Simulation summary

A neutral C vacancy in MgSnC2O6 (space group R-3) (40-atom cell, from the pure elements) was studied in PBEsol, where its defect formation enthalpy ΔH_f equals 5.0 eV.
A (101)-oriented surface of tetragonal PdTl₂ (space group I4/mcm) (thickness t = 6.5 Å) was studied in HSE06 (remark: doubtful: it includes the strain energy of another functional's geometry), where its surface energy equals 0.5 J/m^2.
Sn substituting for S in CdI2-type SiS2 (space group P-3m1) (1 in 48) was studied in SevenNet-l3i5+D3(BJ) (machine-learned potential), where its energy of substitution equals 1.2 eV.
A neutral titanium-on-antimony antisite defect in tetragonal TiCu₂Sb (space group P4/mmm) (calculated in a cell of 32 atoms) was studied in r2SCAN, where its average DOS within approximately ±0.4 eV of the Fermi level equals 0.616 states/eV per atom.